cubic KLaHfTiO6 (F-43m)
functional: PBE
remark: doubtful
mh* (harmonic average over directions): 1.345 mₑ